compound	symmetry	functional	remark	formation energy per atom [eV/atom]
Cu2Al2TeSeS2	P1	HSE06	-	-0.79
tetragonal ordered TiGe0.25Si1.75	P4mm	HSE06	-	-0.32
orthorhombic In2RuFeSc2	Amm2	r2SCAN	-	-0.24
triclinic Li5NaCl3Br3	P1	PET-OMAD-S (machine-learned potential)	-	-1.72
La6Al2O	Fm-3m	TM	-	-0.76
orthorhombic AlIn3AsSb3	Amm2	HSE06	-	-0.27
orthorhombic InZnPtRh	Pmmm	AM05	doubtful: it includes the strain energy of another functional's geometry	-0.46
orthorhombic CdBeSSe	Pmc2_1	MS0	-	-0.81
triclinic CdBeGeS3O	P1	PBEsol	-	-0.91
tetragonal CaAgCsH4	I4mm	PET-OMAD-S+D3(BJ) (machine-learned potential)	doubtful: it relaxed to a cell whose proportions differ from the given one's by over 8%	-0.02
tetragonal CuIr2Ru	P4/mmm	PET-OMat-S (machine-learned potential)	-	0.04
rhombohedral ZnAuPtSr	R3m	BEEF-vdW	-	-0.65